DFT results

r2SCAN+U run on Ca2YMo3O8 (calcium yttrium molybdenum oxide) in No. 166 finished: theoretical least direct gap = 3.04 eV